r2SCAN predicts that GeSi3O8 in C2, No. 5 ((001) biaxial strain, ε = +2%) has a longest distance from Ge to its first shell of neighbours of 1.739 Å.
PBE gives tetragonal WCaO4 ((001) biaxial strain, ε = -2%) a lattice constant a of 5.190 Å, a lattice constant c of 11.68 Å, a density of 6.081 g/cm³, a mean distance to the nearest neighbour of 1.902 Å, a shortest distance from O to its first shell of neighbours of 1.796 Å and a longest distance from O to its first shell of neighbours of 1.796 Å. In the lab, unstrained WCaO4 (scheelite, I41/a) shows a = 5.24, c = 11.38 Å and a density of 6.062 g/cm³.
PET-OMAD-S (machine-learned potential) gives Hg2SSe in Cm, No. 8 an elastic Debye temperature of 144.1 K.
MACE-MPA-0 (machine-learned potential) gives Co5Ge2Si3 in C2/m, No. 12 ((001) biaxial strain, ε = -0.75%) an energy relative to the unstrained cell of 0.842 meV/atom and a mean in-plane stress, positive in tension of -1.668 GPa.
PBE predicts that RuCo in Cm (-4.5% uniaxial strain along [001]) has a net moment of 0.2 μB/atom.
LDA predicts that Zn2AsBr in R3m, No. 160 has a bulk modulus of 44 GPa.
PBEsol predicts that MoHfSi in Pnma, No. 62 has a volume of 16 Å³/atom.
MACE-MPA-0 (machine-learned potential) predicts that AlGaLa2S6 in C2/m, No. 12 has a lowest optical phonon at the zone centre (negative if imaginary) of -34.68 cm⁻¹.
MACE-MPA-0 (machine-learned potential) gives NiCoIrSi6 in P3m1, No. 156 a volume of 14 Å³/atom.
PET-OMAD-S (machine-learned potential) predicts that In2PAs in P-4m2 (+3.6% shear strain between [110] and [001]) (remark: without LO-TO splitting) has a top optical phonon of 300 cm-1.
PBEsol predicts that MgCdZn2S4 in P3m1 has a lattice constant a of 3.911 Å, a lattice constant c of 12.92 Å, a density of 3.841 g/cm³, a mean distance to the nearest neighbour of 2.374 Å, a shortest distance from S to its first shell of neighbours of 2.318 Å and a longest distance from S to its first shell of neighbours of 2.513 Å.
PBEsol gives Ga2Zn2CdO6 in R3m, No. 160 (remark: doubtful: the gap is so narrow that the bands may be inverted) a hole mass (harmonic mean over directions) of 0.557 m_e.
PBEsol gives WMo2 in C2/m (+2% biaxial strain in the (001) plane) a lattice constant a of 9.599 Å, a lattice constant b of 4.529 Å, a lattice constant c of 5.410 Å, a density of 13.17 g/cm³, a mean distance to the nearest neighbour of 2.702 Å and a shortest distance from W to its first shell of neighbours of 2.703 Å.
PBE gives FeAuK2H6 in P4/mmm, No. 123 a density of states within about 0.2 eV of the Fermi level of 0.510 states/eV per atom and a spin polarisation near the Fermi level of -80.28 %.
PBE predicts that Zn3CdO4 in Pm, No. 6 ((001) biaxial strain, ε = -1.5%) has a hole mass (harmonic mean over directions) of 0.227 m_e, an energy relative to the unstrained cell of 2.883 meV/atom and a mean in-plane stress, positive in tension of -2.203 GPa.
PET-OMat-S (machine-learned potential) gives Al3Zn in Pm-3m a lowest optical phonon at the zone centre (negative if imaginary) of 121.0 cm⁻¹.